Computed values

* monoclinic V2CoRhGe2 [Pm]: DFT (r2SCAN) elastic constant (C44) 76.1 GPa, elastic constant (C55) 74.7 GPa, elastic constant (C66) 80.7 GPa, elastic constant (C15) -12.4 GPa, elastic constant (C25) 14.2 GPa, elastic constant (C35) 1.5 GPa